Calculated properties

r2SCAN-D4//ωB97X-D3(BJ) run on the gas-phase dissociative electron attachment e⁻ + SnH2(py) → SnH(py)⁻ + H, py: pyridine (remark: not checked against measurements; a ground state's spin is unsure) finished: thermodynamic energy threshold E_thr at 0 K = 1.76 eV
r2SCAN+rVV10 run on a 2-atom W cluster on Ru(0001), lowest flat-lying form finished: shortest W-W distance in the cluster = 2.94 Å, d_min(Ru_surf) = 2.30 Å, Bader charge transfer from the cluster to the support (positive when the cluster loses electrons) = 0.89 e, net spin magnetisation of the cluster by Hirshfeld partitioning = 0.0 Bohr magnetons, E_adh, frozen free-cluster reference (positive = bound) = 11.63 eV
r2SCAN run on Ge (Fd-3m) substitutionally doped with 1.4×10²¹ cm⁻³ In (3.12 at.%), periodically repeated neutral dopants, lattice constants fixed at the undoped r2SCAN values, no SOC, L-point conduction band edge (remark: not checked against measurements) finished: number of free holes per dopant atom = 1
rev-vdW-DF2//r2SCAN+rVV10 run on bare C54-TiSi2(001), tricarbonyl(cycloheptatriene)molybdenum adsorbed, 1.57 nm² cell (remark: not checked against measurements; a lower, reacted state exists; includes a rearrangement of the surface; the adsorbed molecule has a nearly broken bond; the slab has a lower form) finished: energy change on adsorption of the intact molecule (negative if bound) = -2.98 eV
r2SCAN+rVV10 run on barium-doped Hf0.5Zr0.5O2 in the polar Pca2_1 phase, Ba on 3.12% of cation sites with compensating V_O on 1.56% of O sites, (111) film, +1% biaxial strain, Zr16Hf15BaO63 SQS cell, single domain, axis 1 = long axis, axis 3 ∥ P (fluorite reference) (remark: not checked against measurements) finished: elastic modulus C44 = 87 GPa, elastic modulus C55 = 80 GPa, elastic modulus C66 = 113 GPa
r2SCAN run on monoclinic HfO2 [P21/c], B on Hf's site, charge -1 (remark: such values missed their lab check, which had only other elements; the frozen core may make Hf's shifts 10 to 20% too large) finished: initial-state Hf 4f core-level shift ΔE_B with respect to the perfect crystal for the atom at 3.0 Å from the defect centre = 0.07 eV, Hf 4f binding energy shift from the defect-free crystal in the initial-state approximation, for one atom 3.3 Å from the defect centre (lower value of 2 site types at this distance) = -0.11 eV, Hf 4f BE shift vs. defect-free bulk in the initial-state approximation (single atom 3.3 Å from the defect centre, higher-valued of 2 environments at this distance) = -0.02 eV, initial-state Hf 4f core-level shift ΔE_B with respect to the perfect crystal for the atom at 3.4 Å from the defect centre = -0.03 eV, initial-state Hf 4f core-level shift ΔE_B with respect to the perfect crystal for the atom at 3.6 Å from the defect centre = -0.37 eV, initial-state Hf 4f core-level shift ΔE_B with respect to the perfect crystal for the atom at 3.8 Å from the defect centre = -0.43 eV
optB86b-vdW run on parallel bilayer of SnSe2 on HfSe2 in AbC CaB stacking, registry given bottom first, anions in caps, strained to a shared lattice constant a (remark: not checked against measurements; sensitive to the choice of valence shells) finished: relative energy with respect to AbC AbC stacking = 85.07 meV per unit cell, distance from the top atomic plane of the lower layer to the bottom atomic plane of the upper layer = 3.664 Å
ωB97M-V/SMD//B3LYP-D4 with no outer waters run on aqueous conversion of [WO2(C2H4NO2)(C2H5NO2)(OH)] (distorted octahedral, singlet, ligand bound by 1 amine N and 2 carboxyl O, protonated at amine N) to [WO2(C2H4NO2)2] (octahedral, singlet, ligand bound by 2 amine N and 2 carboxyl O), balanced by liquid water; ligand, in any protonation state: glycinate (remark: not checked against measurements) finished: standard Gibbs free energy change at 25 °C = 10.4 kJ mol⁻¹
PBE0-D3(BJ) run on gaseous BiH2(NEtMe) finished: electric dipole moment = 0.98 D, ε_HOMO = -6.13 eV, calculated frontier orbital energy gap = 5.44 eV, zero-point vibrational energy = 321.0 kJ mol⁻¹, standard molar entropy S°_m(298 K) = 382 J/(mol K), harmonic frequency of the strongest IR band = 1741 1/cm
HSE06+rVV10 on r2SCAN+rVV10 geometries run on single Al atom on free-standing ML 1H-WSe2 with an in-plane Se divacancy, both vacancies in the top face at adjacent sites (remark: not checked against measurements) finished: top-to-bottom penetration barrier (E_b) from the as-landed adsorbed state = 3.16 eV, out-of-plane diffusion barrier across the sheet from the bottom side, from the landing site = 1.86 eV
ωB97X-D3(BJ) run on gaseous Rh(CO)2(NO)⁻, doublet, anion of: dicarbonyl(nitrosyl)rhodium finished: Hirshfeld charge on Rh = -0.01 e, net charge on each carbonyl ligand from Hirshfeld population analysis = -0.28 e, Hirshfeld charge on the nitrosyl ligand = -0.43 e, net Hirshfeld spin population at the Rh site = -0.20, Hirshfeld spin per CO = 0.06, Hirshfeld spin population on the nitrosyl ligand = 1.09
harmonic transition-state theory on RPBE//rev-vdW-DF2 run on elementary step Ti(NH3)Br2* → Ti(NH2)Br2* + H* at the N/Ti-terminated (100) surface of TiN finished: 200 °C forward rate constant, log10(k/s⁻¹) = 4.7, 300 °C forward rate constant, log10(k/s⁻¹) = 5.9, 400 °C forward rate constant, log10(k/s⁻¹) = 6.9, log10(k_rev/s⁻¹) at 300 °C, per site at unit coverages = 3.0
ωB97M-V//ωB97X-D3(BJ) run on the gas-phase dissociation PtOCl2 → PtOCl + Cl (remark: not checked against measurements; a ground state's spin is unsure; spin-contaminated) finished: dissociation energy at 0 K = 2.08 eV
HISS run on substitutional N at the O site in a-InGaZnO with In:Ga:Zn = 3:1:2, O site, originally CN = 3 with r(O–In) = 2.08, 2.09, 2.12 Å (remark: a learned potential made the glass; not checked against measurements, and a related check on crystals missed; one site in one model) finished: (-/+) CTL below the CBM = 1.02 eV, (-/+) CTL above the VBM = 2.03 eV
r2SCAN with spin–orbit coupling + Boltzmann transport with a constant mean free path run on rock-salt ScSb, at the r2SCAN equilibrium geometry (remark: not checked against measurements; without dispersion, so weakly bound layers or chains may lie too far apart) finished: transverse orbital magnetoresistance ratio averaged over three axes for field times mean free path of 100 T nm = 1.1 %, transverse orbital magnetoresistance ratio averaged over three axes for field times mean free path of 1000 T nm = 69 %, orbital contribution to the longitudinal magnetoresistance at Bλ = 100 T nm, averaged over x, y and z = 0.060 %, orbital contribution to the longitudinal magnetoresistance at Bλ = 1000 T nm, averaged over x, y and z = 1.5 %
PBE0-D3(BJ)//ωB97X-D3(BJ) run on gaseous Hf(MeCp)(NMe2)2, name: bis(dimethylamido)(methylcyclopentadienyl)hafnium (remark: not checked against measurements; more diffuse functions might bind the anion more) finished: adiabatic electron affinity EA_ad = 0.03 eV, anion vertical electron detachment energy (VEDE) = 0.10 eV
r2SCAN run on Mg-substituted m-phase Hf0.5Zr0.5O2 (P21/c) with a Mg cation fraction of 6.25% and a compensating O-vacancy fraction of 3.12%, film constrained in plane to the (001) net of the polar phase, biaxially strained by +2%, own lowest-energy orientation, alloy modeled by one Hf15Zr15Mg2O62 SQS (remark: not checked against measurements) finished: mean static k value at fixed strain = 18.1, clamped static ε_⊥ with the long axis and the twofold axis in-plane = 19.7, mean electronic dielectric constant = 4.55, ε_min^S (static, smallest principal value) = 15.8, middle principal static relative permittivity at fixed strain = 18.8, highest principal static relative permittivity at constant strain = 19.7
r2SCAN ΔSCF on r2SCAN+rVV10 geometries run on adsorbate-free Cu (111) facet, Cl atom (in Cl3MoO; bonded to Mo, and to Cu of the surface; one of 2 alike) of the adsorbed product of the step MoOCl4 → MoOCl3* + Cl*, coverage 1.14 × 10¹⁴ cm⁻² (remark: not checked against measurements; may be in another magnetic state; the product may have lower forms) finished: Cl 2p3/2 XPS chemical shift referenced to Cl bonded to Mo in the free MoOCl4 molecule after addition of the adsorbate-free surface's work function = -2.68 eV, initial-state component of the Cl 2p3/2 binding energy shift with respect to Cl bound to Mo in gaseous MoOCl4, vacuum-referenced by adding the adsorbate-free surface's work function = -0.48 eV, Cl 2p3/2 final-state shift (screening part only) vs. Mo-bonded Cl in MoOCl4(g), after adding the adsorbate-free surface work function = -2.20 eV
a mean-field microkinetic model on RPBE//rev-vdW-DF2 (worse than guessing on published processes) run on thermal ALD of Mo on Mo(110) from MoH2Cp2, then CH3CH(CH3)OH, doses: 10 Pa for 2 s then 100 Pa for 10 s, with 5 s purges (remark: this model missed its lab check; the model has no sink for the precursor's carbon, so any that stays limits growth; no growth of Mo, with solid C favoured; that may be false, as this functional puts deposition too far uphill) finished: net GPC (Mo, 100 °C) = 0.00 atoms/nm², net GPC (Mo, 200 °C) = 0.00 atoms/nm², net GPC (Mo, 300 °C) = 0.00 atoms/nm², net GPC (Mo, 400 °C) = 0.00 atoms/nm²
r2SCAN on r2SCAN+rVV10 geometries run on amorphous SiO2 with one OH group per six Si atoms (Si36O75H6 model), reaction Si-OH + H2O → Si-OH + H2O of one molecule with one Si-OH bond, for a representative 1.6 Å bond between the Si under attack (bound to 4 O) and the leaving-group O (bound to 1 H and 1 Si, bond angle 126°) (remark: not checked against measurements; the glass is a bond-switching model; other bonds change too) finished: energy of the pre-reaction complex relative to the gas-phase molecule and the bare glass = 0.19 eV
ωB97M-V//ωB97X-D3(BJ) run on bond scission in a free Rh(PF3) molecule yielding Rh and PF3 (remark: not checked against measurements; a ground state's spin is unsure; an atom's spin-orbit lowering may be too small) finished: dissociation energy at 0 K = 2.27 eV
r2SCAN+rVV10 run on bare silicon (001) surface with a 2×1 reconstruction, band of the symmetric Si-H stretch of SiH3 bonded to Sn (one mode per cell) at the reacting site after the step SiH4(g) → SiH3* + H* (at the two atoms of one dimer (bare Si and bare Sn)), 2.4 nm² surface cell (remark: the product may have lower forms) finished: band position (harmonic approximation) = 2198 1/cm, anharmonic frequency (Morse estimate) = 2120 1/cm, harmonic frequency with H replaced by D = 1565 1/cm
rev-vdW-DF2 run on adsorbed NH3 + adsorbed Cl → adsorbed NH2 + adsorbed HCl on Al-terminated Al3Ta(110) (remark: this method missed its lab check; a lower minimum lies just before the saddle) finished: activation energy relative to the separately adsorbed reactants = 1.35 eV
r2SCAN run on Al surface vacancy on Al-terminated D0_22-Al3Hf(001), surface atoms repositioned to the most stable arrangement identified in the cell of the ideal termination (remark: not checked against measurements) finished: attempt frequency (Vineyard) = 7.4 THz, imaginary-mode frequency magnitude ν_i at the TS = 1.7 THz